First-principles data

hexagonal V₃Sr₃Ba₂O₁₃ (space group P6₃/m) by r²SCAN+U → formation energy -3.0 eV per atom
orthorhombic PZT 40/60 (Pb₅Zr₂Ti₃O₁₅) (space group Pmm2) by r2SCAN → formation energy -2.6 eV per atom
monoclinic Sn₂InSe₂Br (space group P2₁/m) by r²SCAN+rVV10 → formation energy -0.6 eV per atom
Cd2SiSeF6 (space group I-42d) by r2SCAN → formation energy -2.6 eV per atom
KTaSe2 (space group P63/mmc) by r²SCAN+rVV10 → formation energy -1.1 eV per atom
tetragonal Pa₂PbO₆ (space group I4/mmm) by r2SCAN → formation energy -3.3 eV per atom
orthorhombic Bi₂SeS₂ (space group Pnma) by r²SCAN+rVV10 → formation energy -0.4 eV per atom
tetragonal Al₂Os₂Si (space group I4/mmm) by r2SCAN → formation energy -0.5 eV per atom
Lu2Mn2O7 (space group Fd-3m) by r2SCAN → formation energy -2.9 eV per atom
Mo4NiC2 (space group I4/mmm) by r2SCAN → formation energy 0.1 eV per atom
hexagonal AlFeTh (space group P6̄2m) by r2SCAN → formation energy -0.2 eV per atom
reidite (zirconium silicate) by r2SCAN → formation energy -3.4 eV per atom [experiment: ZrSiO4 (zircon, I41/amd): formation enthalpy = -2023.8 kJ/mol, or -3.4959 eV/atom (298 K)]
tetragonal Tc₄W₂₈Si₇ (space group P4mm) by r2SCAN → formation energy -0.1 eV per atom
tetragonal Ta₁₄O₁₇ (space group I4/mmm) by r2SCAN → formation energy -2.3 eV per atom
monoclinic SnGe₂Si₂ (space group C2/m) by r²SCAN+rVV10 → formation energy 0.1 eV per atom
tetragonal AlScMgSe₄ (space group P4₁22) by r2SCAN → formation energy -1.5 eV per atom
monoclinic Cu₁₂Sr₃RbO₁₆ (space group C2/m) by HSE06 → formation energy -1.1 eV per atom
hexagonal CuLaGe (space group P6̄m2) by r2SCAN → formation energy -0.7 eV per atom
monoclinic Ta₂Ti₃Cu₂O₁₃ (space group C2/c) by r²SCAN+U → formation energy -2.7 eV per atom
trigonal Ga₁₁In₁₂Ge₂P₂₃ (space group P3m1) by r²SCANh → formation energy -0.4 eV per atom
rhombohedral AlBiCl₄ (space group R3) by r2SCAN → formation energy -1.4 eV per atom
monoclinic Ti₅Pb₂O₁₂ (space group P2₁/m) by r²SCAN+U+rVV10 → formation energy -2.8 eV per atom
orthorhombic Pb₃Pd₅ (space group Pmmn) by r2SCAN → formation energy -0.3 eV per atom
tetragonal Pt₄Co (space group I4/mmm) by r2SCAN → formation energy -0.1 eV per atom